Simulation summary

Within r2SCAN on HSE06 geometries, an oxygen monovacancy paired with strontium on the hafnium site (V_O–Sr_Hf) in HfZrO4 (HZO) (space group Pc) (polar orthorhombic phase, Hf and Zr in alternate (001) planes, charge -1, spin 1/2, on the O site with 2 Hf and 1 Zr at a mean 2.11 Å, about C1 symmetry, nucleus: Hf with 6 O at 2.03 to 2.22 Å, 3.59 Å from the atom with the most spin) (remark: the isotropic part lacks core polarization) is found to have an isotropic component of the ¹⁷⁷Hf hyperfine tensor of 70.1 MHz and a ¹⁷⁷Hf dipolar HFC A_dip (A∥ = A_iso + 2A_dip) of 8.88 MHz.

Within PBEsol on HSE06 geometries, tantalum on the hafnium site paired with lanthanum on the hafnium site (Ta_Hf–La_Hf) in m-hafnia (charge -1, spin 1/2, about C1 symmetry, nucleus: Hf with 7 O at 2.05 to 2.23 Å, 3.39 Å from the atom with the most spin) (remark: hardly checked against measurements for such a metal; the isotropic part lacks core polarization) is found to have an isotropic component of the ¹⁷⁷Hf hyperfine tensor of 25.6 MHz and a ¹⁷⁷Hf dipolar HFC A_dip (A∥ = A_iso + 2A_dip) of -0.47 MHz.

Within PBEsol on HSE06 geometries, Cu on Hf's site in HfSiO4 (space group I41/amd) (charge 0, spin 3/2, about Cs symmetry, nucleus: Hf with 8 O at 2.08 to 2.27 Å, 3.85 Å from the atom with the most spin) (remark: hardly checked against measurements for such a metal; a lower, rearranged state exists; the ground state is unsure; the isotropic part lacks core polarization) is found to have an isotropic component of the ¹⁷⁷Hf hyperfine tensor of -4.39 MHz and a ¹⁷⁷Hf dipolar HFC A_dip (A∥ = A_iso + 2A_dip) of -0.22 MHz.